With PBE0-D3(BJ)//ωB97X-D3(BJ), we obtain for the gas-phase ion-pair formation e⁻ + GeCl2(thf) → GeCl(thf)⁺ + Cl⁻ + e⁻ (thf: tetrahydrofuran) (remark: not checked against measurements) a 0 K thermochemical threshold energy of 6.54 eV. With CCSD(T)//ωB97X-D3(BJ), we obtain for the gas-phase dissociative ionization e⁻ + AlMe(NCO) → AlMe⁺ + NCO + 2 e⁻ (remark: not checked against measurements) a 0 K thermochemical threshold energy of 11.58 eV. With CCSD(T)//ωB97X-D3(BJ), we obtain for the dissociation of an isolated AlCl(OH) molecule into Al(OH) and Cl⁻ upon capture of a free electron (remark: not checked against measurements) a 0 K thermochemical threshold energy of -0.58 eV. Calculations on the dissociation of an isolated SOBr2 molecule into SBr2 and O⁻ upon capture of a free electron with CCSD(T)//ωB97X-D3(BJ) (remark: not checked against measurements) yield a 0 K thermochemical threshold energy of 2.74 eV. Calculations on the Cl⁻ + TaCl3Br⁺ ion-pair channel of gas-phase TaCl4Br under electron impact with B2GP-PLYP-D3(BJ)//ωB97X-D3(BJ) (remark: not checked against measurements) yield a 0 K thermochemical threshold energy of 7.14 eV. Calculations on Cl⁺ fragment ion production via e⁻ + ZrCl3Br → ZrCl2Br + Cl⁺ + 2e⁻ in the gas phase with r²SCAN-D4//ωB97X-D3(BJ) (remark: not checked against measurements) yield a 0 K thermochemical threshold energy of 17.97 eV. With r²SCAN-D4//ωB97X-D3(BJ), we obtain for the gas-phase dissociative electron attachment e⁻ + ZrCl2(NEt2) → ZrCl2 + NEt2⁻ (remark: not checked against measurements) a 0 K thermochemical threshold energy of 3.34 eV. With CCSD(T)//ωB97X-D3(BJ), we obtain for the gas-phase dissociative electron attachment e⁻ + WSF3 → WF3 + S⁻ (remark: not checked against measurements; some of this molecule's thresholds have a large triples correction; a ground state's spin is unsure) a 0 K thermochemical threshold energy of 2.88 eV.